DFT results

## cubic YSe(100)/hexagonal LiO(10-12) interface
r²SCAN+rVV10 with HSE06 band edges results
remark: this method failed a lab check: a barrier's change between two metals on one substrate
Schottky barrier height for electrons: 0.72 eV
Schottky barrier height for holes: 3.64 eV

## IrTe2 contact to monolayer MoSe2
r²SCAN+rVV10 with HSE06 band edges results
remark: this method failed a lab check: a barrier's change between two contacts, against spectra
Schottky barrier height for electrons: 0.973 eV
Schottky barrier height for holes: 0.832 eV

## PdSi contact on Si(111), with interfacial As
r²SCAN with HSE06 band edges results
remark: this method failed its lab check
Schottky barrier height for electrons: 0.70 eV
Schottky barrier height for holes: 0.42 eV

## NiAl(110) on AlN(11−20) (wurtzite structure)
r²SCAN+rVV10 with HSE06 band edges results
Schottky barrier height for electrons: 2.97 eV